Computed values

Calculations on BiPtTlO6 (P312, #149) (-0.8% equibiaxial strain in (10-10)) with PET-MAD-S 1.6 (machine-learned potential) yield a strain-induced change in total energy of 0.928 meV per atom and an average in-plane normal stress (+ tensile, − compressive) of -1.455 GPa.

With MACE-MPA-0 (machine-learned potential), we obtain for dimanganese boride (I4/mcm, #140) (-1.5% equibiaxial strain in (001)) a strain-induced change in total energy of 5.286 meV per atom and an average in-plane normal stress (+ tensile, − compressive) of -6.558 GPa.

Calculations on L12 Pd3Fe (Pm-3m, #221) (-0.8% axial strain in the [110] direction) with PET-OMat-S (machine-learned potential) yield a strain-induced change in total energy of 0.539 meV per atom and a uniaxial stress σ (positive in tension) of -1.499 GPa.

With PET-MAD-S 1.6+D3(BJ) (machine-learned potential), we obtain for zinc(II) selenide (P63mc, #186) (-0.8% axial strain in the [11-20] direction) a strain-induced change in total energy of 0.403 meV per atom and a uniaxial stress σ (positive in tension) of -0.704 GPa.

Calculations on copper(I) tetracyanoborate (P-43m, #215) (under biaxial strain of +2% in the (110) plane, other dimensions fixed) with DFT (PBEsol) yield a strain-induced change in total energy of 4.882 meV per atom and an average in-plane normal stress (+ tensile, − compressive) of 2.770 GPa.

With GFN1-xTB (tight binding), we obtain for alpha-Ga4GeO8 (+3% strain along [010], no Poisson relaxation) a strain-induced change in total energy of 7.388 meV per atom and a uniaxial stress σ (positive in tension) of 6.621 GPa.

Calculations on InAu (Pnma, #62) (+2.4% axial strain in the [100] direction) with r2SCAN meta-GGA (remark: doubtful) yield a strain-induced change in total energy of 1.885 meV per atom.

Calculations on ZnHgSe2 (Cm, #8) (-0.75% axial strain in the [11-20] direction) with BEEF-vdW yield a strain-induced change in total energy of 0.227 meV per atom and a uniaxial stress σ (positive in tension) of -0.316 GPa.

Calculations on bismuth(III) sulfide (Pccn, #56) (under biaxial strain of +2.4% in the (001) plane, other dimensions fixed) with MACE-MPA-0 (machine-learned potential) yield a strain-induced change in total energy of 5.189 meV per atom and an average in-plane normal stress (+ tensile, − compressive) of 1.067 GPa.

Calculations on WC-type niobium mononitride ([1-100], [0001] shear strain component = +2.25%) with CHGNet 0.3.0 (machine-learned potential) yield a strain-induced change in total energy of 1.124 meV per atom and a shear stress of 1.517 GPa.

Calculations on ZrCu2Cs2Te4 (C222, #21) (-1.5% equibiaxial strain in (001)) with DFT (PBEsol) yield a strain-induced change in total energy of 2.876 meV per atom and an average in-plane normal stress (+ tensile, − compressive) of -0.842 GPa.

Calculations on Sn2LaCsO6 (P4/mmm, #123) (-1.5% strain along [001], no Poisson relaxation) with DFT (PBEsol) yield a strain-induced change in total energy of 3.306 meV per atom and a uniaxial stress σ (positive in tension) of -4.794 GPa.

With r2SCAN meta-GGA, we obtain for Ge3Sn3Si2 (Cm, #8) (+1.5% equibiaxial strain in (001)) a strain-induced change in total energy of 3.806 meV per atom and an average in-plane normal stress (+ tensile, − compressive) of 1.609 GPa.

Calculations on ZnMg2O3 (I4/mmm, #139) (under biaxial strain of +1% in the (100) plane, other dimensions fixed) with rigid-ion Morse (force field) yield a strain-induced change in total energy of 2.364 meV per atom and an average in-plane normal stress (+ tensile, − compressive) of 3.961 GPa.

With GFN1-xTB (tight binding), we obtain for MoTiS2Se2 (P3m1, #156) (+3% strain along [11-20], no Poisson relaxation) (remark: doubtful: it relaxed to a cell whose proportions differ from the given one's by over 8%) a strain-induced change in total energy of 6.144 meV per atom and a uniaxial stress σ (positive in tension) of 3.338 GPa.

With r2SCAN meta-GGA, we obtain for barium indate (Ima2, #46) (+0.5% equibiaxial strain in (001)) a strain-induced change in total energy of 0.390 meV per atom and an average in-plane normal stress (+ tensile, − compressive) of 0.942 GPa.

With PET-OMat-S (machine-learned potential), we obtain for Al5CoMn4 (P4/mmm, #123) (-0.5% equibiaxial strain in (001)) a strain-induced change in total energy of 0.546 meV per atom and an average in-plane normal stress (+ tensile, − compressive) of -1.381 GPa.

With PET-OMat-S (machine-learned potential), we obtain for VZr8 (I4/mmm, #139) (+1.5% equibiaxial strain in (001)) a strain-induced change in total energy of 2.373 meV per atom and an average in-plane normal stress (+ tensile, − compressive) of 1.268 GPa.

With r2SCAN meta-GGA, we obtain for Co2USi2 (Fmmm, #69) (+1% equibiaxial strain in (001)) (remark: doubtful) a strain-induced change in total energy of 2.689 meV per atom and an average in-plane normal stress (+ tensile, − compressive) of 2.781 GPa.

Calculations on Mn6O (P-31m) (-2.25% uniaxial strain along [11-20], other dimensions held) with CHGNet 0.3.0 (machine-learned potential) (remark: doubtful: it relaxed to a cell whose proportions differ from the given one's by over 8%) yield a strain-induced change in total energy of 5.035 meV per atom and a uniaxial stress σ (positive in tension) of -7.278 GPa.

Calculations on ZnHgMg2S4 (Cm, #8) (under biaxial strain of +3% in the (010) plane, other dimensions fixed) with PBEsol+D3(BJ) yield a strain-induced change in total energy of 18.09 meV per atom and an average in-plane normal stress (+ tensile, − compressive) of 4.190 GPa.

Calculations on HgPb5Se6 (C2/m, #12) (-0.75% equibiaxial strain in (001)) with DFT (PBEsol) yield a strain-induced change in total energy of 0.633 meV per atom and an average in-plane normal stress (+ tensile, − compressive) of -0.478 GPa.

Calculations on delafossite CoPtO2 (+3% axial strain in the [0001] direction) with PET-OMAD-S (machine-learned potential) yield a strain-induced change in total energy of 13.92 meV per atom and a uniaxial stress σ (positive in tension) of 14.69 GPa.

With MACE-MPA-0 (machine-learned potential), we obtain for NiPdPtFe5 (Amm2, #38) (+0.5% equibiaxial strain in (001)) a strain-induced change in total energy of 0.233 meV per atom and an average in-plane normal stress (+ tensile, − compressive) of 0.552 GPa.

With PET-OMat-S+D3(BJ) (machine-learned potential), we obtain for Bi2Sb2STe5 (R3m, #160) (+2% axial strain in the [11-20] direction) a strain-induced change in total energy of 1.464 meV per atom and a uniaxial stress σ (positive in tension) of 0.737 GPa.

With r²SCAN+D4, we obtain for Au2Lu (P6/mmm, #191) (+3.6% axial strain in the [0001] direction) (remark: doubtful) a strain-induced change in total energy of 8.750 meV per atom.

Calculations on Al5NbTi6 (Cmmm, #65) (+0.8% equibiaxial strain in (010)) with PET-OMAD-S (machine-learned potential) yield a strain-induced change in total energy of 1.472 meV per atom and an average in-plane normal stress (+ tensile, − compressive) of 1.786 GPa.

With PET-OMAD-S (machine-learned potential), we obtain for Ag2ClI (P3m1, #156) (+1.5% strain along [11-20], no Poisson relaxation) a strain-induced change in total energy of 0.838 meV per atom and a uniaxial stress σ (positive in tension) of 0.607 GPa.

Calculations on Mg2BaSi2O7 (C2/c, #15) (under biaxial strain of +4.5% in the (001) plane, other dimensions fixed) with r2SCAN meta-GGA yield a strain-induced change in total energy of 15.85 meV per atom and an average in-plane normal stress (+ tensile, − compressive) of 2.884 GPa.

Calculations on mercury(II) oxide (P3221, #154) (+2% strain along [11-20], no Poisson relaxation) with rev-vdW-DF2 yield a strain-induced change in total energy of 0.709 meV per atom and a uniaxial stress σ (positive in tension) of 1.006 GPa.

Calculations on CdSe (P42/mnm) (+4.5% biaxial strain in the (100) plane) with HSE06 hybrid DFT (remark: doubtful: two programs disagree under PBEsol) yield a strain-induced change in total energy of 20.75 meV per atom.

Calculations on D019 SnNi3 (+3% axial strain in the [11-20] direction) with PET-MAD-S 1.6 (machine-learned potential) yield a strain-induced change in total energy of 5.705 meV per atom and a uniaxial stress σ (positive in tension) of 4.609 GPa.